According to r2SCAN, tetragonal KCrS [P4/nmm, No. 129] has a volumetric mass density of 3.09 g/cm3, an E_hull (compound itself excluded from the hull) of 198 meV per atom and a cohesive energy per atom of 3.22 eV atom⁻¹.